Formula  Symmetry  Method  Result
trigonal MoW2Te2Se2S2  P3m1, no. 156  r2SCAN+rVV10  W 5d orbital occupancy per atom 5.1; barycentre of the filled part of the W 5d band referenced to the valence band edge E_v -3.39 eV; Mo 4d orbital occupancy per atom 5.2; barycentre of the filled part of the Mo 4d band referenced to the valence band edge E_v -3.36 eV; Te 5s orbital occupancy per atom 1.8; barycentre of the filled part of the Te 5s band referenced to the valence band edge E_v -11.44 eV
orthorhombic TiSrRbF6  Imma, no. 74  r2SCAN+U shifted to the HSE06 gap  refractive index n (λ → ∞) 1.46; clamped-ion dielectric permittivity ε(∞) 2.13; index of refraction at 589 nm 1.47; Δn (long-wavelength limit) 0.031; birefringence at a wavelength of 589 nm 0.032; Abbe number 74
tetragonal NiCoYGe2  I-4m2, no. 119  r2SCAN  unscreened free-electron (Drude) plasma energy 4.94 eV; unscreened plasma energy (minimum over polarisation directions) 4.40 eV; lowest-energy plasmon 16.93 eV; localized surface plasmon resonance quality factor −ε_1/ε_2 at 633 nm 0.08; solar absorptance of an opaque sample 48 %; daylight transmission at 10 nm thickness 40 %
Cs3Cr2I9  P63/mmc  r2SCAN+U+rVV10  electric field gradient V_zz at Cr -0.10 ×10²¹ V/m²; electric field gradient asymmetry η at the chromium nucleus 0.24; size of the Cr NMR quadrupolar coupling C_Q 0.361 MHz; highest NQR transition frequency for Cr 0.182 MHz
RbZnSbCl6  P312  r2SCAN+rVV10  atomic volume 30.3 Å³ per atom
triclinic Ag9Si2O11N  P1, no. 1  r2SCAN  O 2p orbital occupancy per atom 5.0; barycentre of the filled part of the O 2p band referenced to the valence band edge E_v -3.95 eV
Sr6IrAu  C2/m  r2SCAN+rVV10  Ir 5d orbital occupancy per atom 9.0; DOS-weighted average of E − E_F over occupied Ir 5d states -1.85 eV; Au 5d orbital occupancy per atom 9.9; DOS-weighted average of E − E_F over occupied Au 5d states -4.90 eV
monoclinic C14H12BrNO  P21, no. 4  r2SCAN+rVV10 shifted to the HSE06 gap  direct absorption onset at α = 1 μm⁻¹ 3.87 eV; computed excess of the optical onset over the energy gap 0.10 eV; direct absorption onset at α = 10 μm⁻¹ 3.95 eV; α at 589 nm (direct transitions only) 0.00 per μm; theoretical maximum power conversion efficiency of a 0.5 μm thick solar cell from direct absorption 0.1 %
tetragonal Pd3ScSr2Sb4  P-4m2, no. 115  r2SCAN  ρ × λ (worst axis) 89.5 ×10⁻¹⁶ Ω m²
CaHf2Ir3  P4/mmm  r2SCAN  hyperbolic window width 0.00 eV; mean imaginary dielectric constant ε₂ due to interband transitions at wavelengths of 800 to 2500 nm 34
orthorhombic Ta3ZrB4  Pmm2, no. 25  r2SCAN  shear modulus G 201 GPa; modulus of elasticity in tension 481 GPa; lateral contraction ratio ν 0.19; density 12 g/cm³; K 262 GPa; Ranganathan–Ostoja-Starzewski anisotropy index 0.15
orthorhombic YLa14Ba  Amm2, no. 38  r2SCAN  computed energy gap 0.00 eV
cubic AmKFr2Cl6  Fm-3m, no. 225  r2SCAN+rVV10  K 3p orbital occupancy per atom 6.0; barycentre of the filled part of the K 3p band referenced to the valence band edge E_v -12.32 eV; Am 6d orbital occupancy per atom 1.9; Am 5f orbital occupancy per atom 6.3; barycentre of the filled part of the Am 5f band referenced to the valence band edge E_v -0.63 eV; Cl 3p orbital occupancy per atom 5.6
orthorhombic Sc2Te  Immm, no. 71  r2SCAN  atomic volume 24.2 Å³ per atom
tetragonal Mo2PaCaO8  I-4, no. 82  r2SCAN+U  mean Bader effective charge Q_B of Ca 1.62 e; mean Bader effective charge Q_B of Pa 3.02 e; mean Bader effective charge Q_B of Mo 2.46 e; mean Bader effective charge Q_B of O -1.19 e
orthorhombic NiLaGe2  Cmmm, no. 65  r2SCAN  electric field gradient V_zz at La -3.13 ×10²¹ V/m²; electric field gradient asymmetry η at the lanthanum nucleus 0.04; size of the La NMR quadrupolar coupling C_Q 15.6 MHz; highest NQR transition frequency for La 3.34 MHz; electric field gradient V_zz at Ni -1.46 ×10²¹ V/m²; electric field gradient asymmetry η at the nickel nucleus 0.17